Al<sub>4</sub>NAs<sub>3</sub> [#5], point defect V<sub>As</sub> (q = 0) (site 1 of 2), 48-atom supercell by DFT-HSE06 => DOS within ~0.4 eV of E<sub>F</sub> 0.065 states/eV per atom
Rh4Ni [R-3m] by DFT-r2SCAN => DOS within ~0.2 eV of E<sub>F</sub> 1.266 states/eV per atom, electron spin polarization in an energy window around E<sub>F</sub> -12.60 %, G<sub>VRH</sub> 146.9 GPa, Young's modulus E in the Hill approximation 371.4 GPa, elastic stiffness c11 488.4 GPa, elastic stiffness c12 166.7 GPa
Ti<sub>4</sub>CuAg<sub>11</sub> [#221] by DFT-r2SCAN => E<sub>f</sub> 0.14 eV/atom
Rb<sub>2</sub>NaVF<sub>6</sub> [#225], point defect v<sub>F</sub> (q = 0), 30-atom supercell, referenced to the pure elements by DFT-r2SCAN (remark: doubtful: it includes the strain energy of another functional's geometry) => formation energy 5.35 eV